First-principles data

diamond (C), substitutional Hf impurity, electrically neutral | PBEsol (remark: from a small supercell, whose images affect the defect strongly) | distance from Hf to C (the 3 nearest C) 1.87 Å | stretching force constant between Hf and C (the 3 nearest C) 37.8 eV/Å² | distance from Hf to C (the 4th nearest C) 2.10 Å | stretching force constant between Hf and C (the 4th nearest C) 16.8 eV/Å²
4H-SiC, Hf-on-Si substitution, polytype 4H, cubic (k) Si lattice site, charge state 0 | r2SCAN | distance from Hf to C (the 3 nearest C) 2.09 Å | stretching force constant between Hf and C (the 3 nearest C) 15.3 eV/Å² | distance from Hf to C (the 4th nearest C) 2.11 Å | stretching force constant between Hf and C (the 4th nearest C) 13.6 eV/Å²